Calculated properties

According to HSEsol, Ta4NbMo3 (space group Pmmm) has a density of states within about 0.4 eV of the Fermi energy of 0.804 states/eV per atom. At the r²SCAN level, cubic TaFe4Au (space group F-43m) shows a density of states within about 0.4 eV of the Fermi energy of 0.711 states/eV per atom, a spin polarisation of the electronic states near the Fermi level of -37.04 % and a maximum atom-resolved spin moment of 2.564 Bohr magnetons. At the HSE level, Ba substituting for Sr (3-fold site) in Sr2Ag (space group C2/m) (1 in 24) shows a density of states within about 0.4 eV of the Fermi energy of 0.692 states/eV per atom. At the HSE level, monoclinic Zn7Al (space group C2/m) shows a density of states within about 0.4 eV of the Fermi energy of 0.286 states/eV per atom. At the HSE level, a neutral Si vacancy defect (5-fold site) in orthorhombic La2Pt4CuSi3 (space group C222) (cell size N_atoms = 40) shows a density of states within about 0.4 eV of the Fermi energy of 0.398 states/eV per atom. At the r²SCAN level, Ti3Ir2NiAl3 (space group P-62m) shows a density of states within about 0.4 eV of the Fermi energy of 0.377 states/eV per atom. At the optB86b-vdW level, tetragonal Ba2CuGa3Ge4 (space group P-4m2) shows a density of states within about 0.4 eV of the Fermi energy of 0.330 states/eV per atom. At the HSE level, Pt at the Ir position in hexagonal V2Ru3Ir3 (space group P-6m2) (1 of 9 replaced) shows a density of states within about 0.4 eV of the Fermi energy of 0.703 states/eV per atom. At the r²SCAN-L level, a neutral Se vacancy defect (site 4 of 6) in trigonal TiHfTaSe6 (space group P3m1) (cell size N_atoms = 36) shows a density of states within about 0.4 eV of the Fermi energy of 0.307 states/eV per atom. According to r²SCAN, In substituting for Sc (site 2 of 2) in Sc6SiSe3S2 (space group C2/m) (1 in 18) has a density of states within about 0.4 eV of the Fermi energy of 0.442 states/eV per atom. At the r²SCAN+rVV10 level, Mn at the Nb position (site 2 of 4) in orthorhombic TiTaNb6 (space group Amm2) (1 of 24 replaced) shows a density of states within about 0.4 eV of the Fermi energy of 1.293 states/eV per atom. According to GGA-PBEsol, a neutral Zn vacancy (4-fold site) in Sr2Au4Zn3Ga (space group P-4m2) (30-atom cell) has a density of states within about 0.4 eV of the Fermi energy of 0.448 states/eV per atom. According to optB88-vdW, a neutral Pd-on-Te antisite defect (site 3 of 3) in monoclinic Pt3PdTe8 (space group C2/m) (cell size N_atoms = 36) (remark: doubtful: the cell, or its vacuum, may be too small for this result) has a density of states within about 0.4 eV of the Fermi energy of 0.355 states/eV per atom. At the r²SCAN+rVV10 level, rhombohedral Ni3GaB (space group R-3m) shows a density of states within about 0.4 eV of the Fermi energy of 0.526 states/eV per atom. According to HISS, TaMo5Mn2Ru4 (space group I4mm) has a density of states within about 0.4 eV of the Fermi energy of 0.668 states/eV per atom. At the HSE level, a neutral Ge vacancy defect (site 7 of 9) in monoclinic ordered Sn0.3125Ge0.5625Si0.125 (space group Cm) (cell size N_atoms = 48) shows a density of states within about 0.4 eV of the Fermi energy of 0.124 states/eV per atom.